Calculated properties

When AlRuSr<sub>2</sub>O<sub>6</sub> (Fm-3m, cubic) is calculated with LDA (remark: not the ground state), the net spin moment is 0.2 μ_B/atom.